formula; case; method; θ_max(Cl–Nb–Si) [°]
gaseous Nb(SiH3)Cl4⁻; doublet, anion of: tetrachloro(silyl)niobium; ωB97X-D3(BJ); 112